First-principles data

HSE06 predicts that CrMg2N3 (C2/c) has a magnetization M of 0.17 μB/atom.
HSE06 predicts that Bi8PtRh2Zn (I4/mmm) has a volume per atom of 25.8 Å^3/atom.